## Mg3HfPt4 (Pmma)
DFT (r2SCAN) results
interband ε2 (0.5 eV): 41
interband ε2 (0.75 eV): 59
interband ε2 (1 eV): 51
interband ε2 (1.25 eV): 35
interband ε2 (1.5 eV): 30
interband ε2 (2 eV): 19

## SrYSi3 (Cmcm)
DFT (r2SCAN) results
interband ε2 (0.5 eV): 36
interband ε2 (0.75 eV): 30
interband ε2 (1 eV): 27
interband ε2 (1.25 eV): 29
interband ε2 (1.5 eV): 24
interband ε2 (2 eV): 9.4

## Y2PdCu2 (C2/m)
DFT (r2SCAN) results
interband ε2 (3 eV): 9.9
interband ε2 (5 eV): 5.3

## La2Cu2Ga3 (C2/m)
DFT (r2SCAN) results
interband ε2 (0.5 eV): 70
interband ε2 (0.75 eV): 46
interband ε2 (1 eV): 45
interband ε2 (1.25 eV): 33
interband ε2 (1.5 eV): 26
interband ε2 (2 eV): 21

## Ag2ScZr2S6 (P-31m)
DFT (r2SCAN) results
interband ε2 (0.5 eV): 4.4
interband ε2 (0.75 eV): 1.1
interband ε2 (1 eV): 0.34
interband ε2 (1.25 eV): 0.13
interband ε2 (1.5 eV): 0.39
interband ε2 (2 eV): 2.9

## Ti3Ga5 (Cmcm)
DFT (r2SCAN) results
interband ε2 (0.5 eV): 59
interband ε2 (0.75 eV): 44
interband ε2 (1 eV): 35
interband ε2 (1.25 eV): 28
interband ε2 (1.5 eV): 24
interband ε2 (2 eV): 19

## PdAu2Ge4 (P2/m)
DFT (r2SCAN) results
interband ε2 (3 eV): 12
interband ε2 (5 eV): 7.1

## LaAu2GaSi (P4/nmm)
DFT (r2SCAN) results
interband ε2 (0.5 eV): 53
interband ε2 (0.75 eV): 27
interband ε2 (1 eV): 20
interband ε2 (1.25 eV): 16
interband ε2 (1.5 eV): 13
interband ε2 (2 eV): 17

## SrRhSb (Pnma)
DFT (r2SCAN) results
interband ε2 (3 eV): 9.2
interband ε2 (5 eV): 5.5

## ZrAg2Zn (P4mm)
DFT (r2SCAN) results
interband ε2 (0.5 eV): 78
interband ε2 (0.75 eV): 54
interband ε2 (1 eV): 45
interband ε2 (1.25 eV): 25
interband ε2 (1.5 eV): 20
interband ε2 (2 eV): 15

## AgAu3Zn4 (R-3m)
DFT (r2SCAN) results
interband ε2 (0.5 eV): 86
interband ε2 (0.75 eV): 30
interband ε2 (1 eV): 12
interband ε2 (1.25 eV): 6.1
interband ε2 (1.5 eV): 4.1
interband ε2 (2 eV): 8.4

## Pt4AgB (C2/c)
DFT (r2SCAN) results
interband ε2 (0.5 eV): 87
interband ε2 (0.75 eV): 59
interband ε2 (1 eV): 41
interband ε2 (1.25 eV): 33
interband ε2 (1.5 eV): 29
interband ε2 (2 eV): 17

## HfVIr (Imma)
DFT (r2SCAN) results
interband ε2 (0.5 eV): 56
interband ε2 (0.75 eV): 46
interband ε2 (1 eV): 36
interband ε2 (1.25 eV): 33
interband ε2 (1.5 eV): 36
interband ε2 (2 eV): 28

## Cu5P (Cmmm)
DFT (r2SCAN) results
interband ε2 (3 eV): 11
interband ε2 (5 eV): 6.8

## Ta2FeCoRh2Zn2 (P-4m2)
DFT (r2SCAN) results
interband ε2 (3 eV): 22
interband ε2 (5 eV): 11

## CoPd4Pt5 (P4/mmm)
DFT (r2SCAN) results
interband ε2 (0.5 eV): 129
interband ε2 (0.75 eV): 74
interband ε2 (1 eV): 51
interband ε2 (1.25 eV): 38
interband ε2 (1.5 eV): 31
interband ε2 (2 eV): 20

## Zn4Ga5Al2 (Immm)
DFT (r2SCAN) results
interband ε2 (3 eV): 9.3
interband ε2 (5 eV): 1.7

## Ni3Cu4Ge2 (P-62m)
DFT (r2SCAN) results
interband ε2 (0.5 eV): 107
interband ε2 (0.75 eV): 77
interband ε2 (1 eV): 45
interband ε2 (1.25 eV): 32
interband ε2 (1.5 eV): 24
interband ε2 (2 eV): 15

## CaLaAg4 (Imm2)
DFT (r2SCAN) results
interband ε2 (3 eV): 6.9
interband ε2 (5 eV): 4.7

## Y3Ir2Zn (P4/mmm)
DFT (r2SCAN) results
interband ε2 (0.5 eV): 55
interband ε2 (0.75 eV): 30
interband ε2 (1 eV): 22
interband ε2 (1.25 eV): 32
interband ε2 (1.5 eV): 24
interband ε2 (2 eV): 11

## TiAgAl (Imma)
DFT (r2SCAN) results
interband ε2 (0.5 eV): 54
interband ε2 (0.75 eV): 46
interband ε2 (1 eV): 37
interband ε2 (1.25 eV): 26
interband ε2 (1.5 eV): 23
interband ε2 (2 eV): 16

## CaPd9Bi2 (P4/mmm)
DFT (r2SCAN) results
interband ε2 (0.5 eV): 48
interband ε2 (0.75 eV): 62
interband ε2 (1 eV): 43
interband ε2 (1.25 eV): 35
interband ε2 (1.5 eV): 35
interband ε2 (2 eV): 30

## TaNb6Sn (Pm-3)
DFT (r2SCAN) results
interband ε2 (3 eV): 17
interband ε2 (5 eV): 11

## CaAg4Al8Si (P4mm)
DFT (r2SCAN) results
interband ε2 (3 eV): 21
interband ε2 (5 eV): 4.6